First-principles data

Formula	System	Theory	Remark	Atomic spin population (Voronoi partitioning) [electrons]
monoclinic HfO₂	aluminum–indium complex (Al_Hf–In_Hf), charge -1, spin 1/2, about C1 symmetry, nucleus: Hf with 7 O at 2.07 to 2.21 Å, 3.13 Å from the atom with the most spin	r²SCAN on HSE06 geometries	this charge is never the stable one	-0.004
4H-SiC	complex of silicon-site germanium and silicon-site vanadium, 4H polytype, charge 0, spin 1/2, on the hexagonal site of Si and the quasi-cubic site of Si, about Cs symmetry, nucleus: Si with 4 C at 1.86 to 1.89 Å, 3.09 Å from the atom with the most spin, mean of 2 alike	DD-PBE0 on HSE06 geometries	-	0.007